## Rh3IrAs4I4, isolated sheet
PBEsol results
remark: doubtful: the cell and its end members may not have kept one structure
mixing energy relative to isostructural RhAsI and IrAsI sheets: -4.527 meV atom⁻¹